Simulation summary

Calculations on a Ga dangling bond (backed by three N) with added OH near the interface of SiO2 on the polar faces of GaN (0.7 Å into the GaN from interface 1, the Ga face, (0001), of GaN against SiO2) with HSE06 hybrid DFT (remark: one site in one model; a metastable level; a lower structure may be missing; the defect moves or rebonds away from this site; this method missed its lab check) yield a transition level above valence band of GaN (+2/+1) of 2.58 eV.

Calculations on an N vacancy near the interface of Si3N4 on the polar faces of GaN (1.5 Å into the amorphous Si3N4 from interface 1, the Ga face, (0001), of GaN against Si3N4, at a site bonded to 1 Ga + 2 Si) with r2SCAN meta-GGA (remark: one site in one model; a metastable level in HSE06; the defect moves or rebonds away from this site; the same calculation in HSE06 missed its lab check) yield a transition level above valence band of GaN (+1/0) of 1.91 eV and a transition level above valence band of GaN (0/-1) of 1.43 eV.